Q: What does AM05 give for Mn4Fe2GeSi (P-4m2) (at 4 GPa) (remark: doubtful)?
A: The density of states within about 0.2 eV of the Fermi level is 0.447 states/eV per atom, the spin polarisation near the Fermi level is 74.96 % and the largest spin moment on one atom is 2.559 μB.

Task: estimate the PBEsol+U result for CaLaPd2Sb2 (calcium lanthanum palladium antimonide) (P-3m1) (using the BaLaPd2Sb2 cell parameters).
Answer: density of states within about 0.2 eV of the Fermi level 0.296 states/eV per atom